cubic Ti$_{2}$C (dititanium carbide) (Fd$\bar{3}$m, #227) by GGA-PBEsol → density 4.58 g/cm3, formation energy with respect to competing phases 0 meV per atom, density of states at the Fermi level 0.36 per eV per atom
scheelite-type CaMoO4 (I41/a) by r²SCAN → density 4.27 g/cm3, formation energy with respect to competing phases -186 meV per atom, cohesive energy (E$_{coh}$) 5.93 eV per atom [observed: density = 4.256 g/cm³ (powellite, tetragonal, X-ray)]
Rb2InGe4As7 (Cm) by r²SCAN+rVV10 → density 4.43 g/cm3, formation energy with respect to competing phases 139 meV per atom, cohesive energy (E$_{coh}$) 3.15 eV per atom, density of states at the Fermi level 0.12 per eV per atom
tetragonal In$_{2}$Pd$_{8}$As (P4/mmm, #123) by r²SCAN → density 10.83 g/cm3, formation energy with respect to competing phases 5 meV per atom, cohesive energy (E$_{coh}$) 4.19 eV per atom, density of states at the Fermi level 0.25 per eV per atom
orthorhombic Zn$_{2}$AgBO$_{4}$ (Pmn2$_{1}$, #31) by r²SCAN → density 6.20 g/cm3, formation energy with respect to competing phases 38 meV per atom, cohesive energy (E$_{coh}$) 4.56 eV per atom
hexagonal Be$_{4}$NiHf (P$\bar{6}$m2, #187) by r²SCAN → density 7.09 g/cm3, formation energy with respect to competing phases 10 meV per atom, cohesive energy (E$_{coh}$) 4.71 eV per atom, density of states at the Fermi level 0.31 per eV per atom
orthorhombic HoNiO$_{3}$ (holmium nickelate) (Pnma, #62) by r²SCAN → density 8.71 g/cm3, formation energy with respect to competing phases -60 meV per atom, density of states at the Fermi level 0.12 per eV per atom
CsCl-type calcium oxide by r²SCAN → density 3.81 g/cm3, formation energy with respect to competing phases 477 meV per atom, cohesive energy (E$_{coh}$) 5.20 eV per atom [observed: CaO (Fm-3m): cohesive energy = 1062 kJ/mol (standard enthalpy of atomization); CaO (lime, cubic, Fm-3m): density = 3.4 g/cm³]
ErCdGa (P-62m) by r²SCAN → density 9.06 g/cm3, formation energy with respect to competing phases -37 meV per atom, density of states at the Fermi level 0.12 per eV per atom
monoclinic Co$_{3}$Li$_{3}$Ge$_{6}$O$_{16}$ (P2$_{1}$, #4) by r²SCAN+U → density 5.24 g/cm3, formation energy with respect to competing phases 48 meV per atom
monoclinic SnZnSbP (Cc, #9) by r²SCAN+rVV10 → density 5.31 g/cm3, formation energy with respect to competing phases 24 meV per atom, cohesive energy (E$_{coh}$) 3.02 eV per atom
tetragonal Ga$_{2}$Ni$_{9}$W (P4/mmm, #123) by r²SCAN → density 10.49 g/cm3, formation energy with respect to competing phases -4 meV per atom, cohesive energy (E$_{coh}$) 4.85 eV per atom, density of states at the Fermi level 0.26 per eV per atom